## pristine Cu(111), ordered monolayer of the thiol C12H23F3S (R-SH → RS* + ½ H2, R = 12,12,12-trifluorododecyl), 4.55 molecules per nm², 1 per cell
rev-vdW-DF2 results
remark: not checked against measurements; without the metal adatoms that real thiolates bind
monolayer formation energy per molecule from the uncoated substrate and the vapor (negative values favorable): -2.10 eV
energy change per unit area on reaction of the gas with the uncoated surface (negative if energy is released): -9.6 eV/nm²

## alpha-phase Al₂O₃ with a clean exposed (0001) plane, ordered monolayer of the sulfonic acid C6H6O3S (R-SO3H → RSO3* + H*, R = phenyl, H* on a surface anion), 3.41 molecules per nm², 2 per cell
optB88-vdW on rev-vdW-DF2 geometries results
remark: not checked against measurements
monolayer formation energy per molecule from the uncoated substrate and the vapor (negative values favorable): -3.38 eV